Computed values

According to r2SCAN+rVV10+SOC, an As-on-Ge substitution in A15 Cr3Ge (1 of 8 replaced) has a density of states within about 0.4 eV of the Fermi energy of 0.723 states/eV per atom.
At the r2SCAN level, Mo4Pd5Pt3 in C2, monoclinic shows an E_f of -0.2 eV per atom.
At the r2SCAN level, a neutral La-site vacancy in LaPt3Sn in P4mm, tetragonal (30-atom simulation cell) shows a density of states within about 0.4 eV of the Fermi energy of 0.392 states/eV per atom.
According to WC, a Lu-on-Sc substitution in scandium dioxide (ScO2) in C2/m, monoclinic (1 of 8 replaced) (remark: doubtful: it includes the strain energy of another functional's geometry) has an energy of substitution of 0.1 eV.
At the r2SCAN+SOC level, Hf5C4N in Immm shows a calculated band gap of 0.0 eV.
According to r2SCAN, Y2Ir3Si5 in C2/c has an a-axis lattice constant of 12.82 angstrom, a b lattice parameter of 9.938 angstrom and a c-axis lattice parameter of 5.815 angstrom.
According to PBEsol+U+D4, UB2O6 in C2/c (remark: doubtful: differences from other cells or methods may come from unequal k-meshes, smearings or other settings) has a hole eff. mass (directional harmonic avg.) of 2.233 m_0.
According to r2SCAN, Zr substituting for Ti (next to 3 In, 8 Pd and 3 Ti) in Ti2Pd3In in P-3m1 (1 in 12) has an a-axis lattice constant of 4.506 angstrom, a c-axis lattice parameter of 11.24 angstrom, an average of the 14 shortest interatomic distances from the doping site of 3.002 angstrom and a relative change in volume per atom of 1.050 %.
According to r2SCAN+rVV10, a (1 1 0) slab of Ir3InAl2 in P4/mmm, tetragonal (8.4 Å thick film) has a density of states within about 0.2 eV of the Fermi energy of 0.543 states/eV per atom.
At the LDA level, ordered In0.5Ga0.5AlS3 in R3, rhombohedral shows a vL (polycrystal) of 6.305 km s⁻¹, a vt (polycrystal) of 3.359 km s⁻¹ and an elastic-constant Debye temperature TD of 426.1 K.
According to PET-OMat-S+D3(BJ) (machine-learned potential), ordered Mg0.5Zn0.125Cd0.375Te in C2, monoclinic has a vt (polycrystal) of 1.612 km s⁻¹ and an elastic-constant Debye temperature TD of 168.4 K.
According to HSE06, NiGeP3 in Cc, monoclinic has a density of states within about 0.4 eV of the Fermi energy of 0.255 states/eV per atom.
At the HSE06 level, a Ni-on-Ta substitution (site 1 of 2) in 4Hb-tantalum(IV) sulfide in P6_3/mmc, hexagonal (x_Ni = 25%) shows a cell spin magnetic moment of 0.828 μB and a maximum spin magnetic moment on a single atom of 0.284 μB.
According to PBEsol, a Pb-on-In substitution in ScZrIn in P6_3/mmc, hexagonal (1 of 12 replaced) (remark: doubtful: the cells may differ in a second way, such as a distortion that only some of them made, so their differences needn't come from the stated change) has a density of states within about 0.4 eV of the Fermi energy of 1.191 states/eV per atom.
At the HSE06 level, a neutral Tl vacancy (6-fold site) in Tl5Te2Br in I4/mcm (32-atom cell, from the pure elements) (remark: doubtful: it includes the strain energy of another functional's geometry) shows a formation energy E_f of 1.0 eV.
At the r2SCAN level, Pd5Se in C2/m, monoclinic shows a density of states within about 0.2 eV of the Fermi energy of 0.734 states/eV per atom.